DFT results

With HISS, we obtain for defect complex of an oxygen vacancy and an added nitrogen atom near the a-SiO<sub>2</sub>/a-InGaZnO<sub>4</sub> heterointerface (6.3 Å into the amorphous InGaZnO4 from interface 2) (remark: one site in one model; a metastable level in HSE06; the glass itself may hold the carrier; includes a wider rearrangement of the stack; the same calculation in HSE06 missed its lab check) a transition level above valence band of amorphous InGaZnO4 (+2/+1) of 2.96 eV.
Calculations on N on O's site with added H near the interface of amorphous Al2O3 on amorphous InGaZnO4 (6.5 Å into the amorphous InGaZnO4 from interface 1) with HSE06 (remark: one site in one model; a metastable level; the glass itself may hold the carrier; the passivant doesn't stay bonded at the defect; includes a wider rearrangement of the stack; an unsure charge correction; its depth differs with its charge; this method missed its lab check) yield a transition level above valence band of amorphous InGaZnO4 (+6/+5) of 2.27 eV and a transition level above valence band of amorphous InGaZnO4 (+5/+4) of 1.94 eV.